DFT results

Crystal & Space group & System & Method & V/N [Å^3/atom] \\
\hline
ordered Ta₀.₁Nb₀.₉ & P4/mmm & (001) biaxial strain, ε = +2% & GFN1-xTB (tight binding) & 19.2 \\